r2SCAN+rVV10 run on H-terminated Si(110) (one H per surface Si atom), reaction Si-H* + InMe3 → Si-InMe2* + CH4 (ligand exchange on a hydrogen-ended surface), A_cell = 1.25 nm² finished: product bond length r(In–Si) for the newly formed bond = 2.62 Å
r2SCAN+rVV10 run on 4H-SiC(0001), with one H on each top Si atom, reaction Si-H* + InMe3 → Si-InMe2* + CH4 (ligand exchange on a hydrogen-ended surface), A_cell = 0.98 nm² (remark: on the hexagonally stacked one of this polytype's two terraces) finished: product bond length r(In–Si) for the newly formed bond = 2.64 Å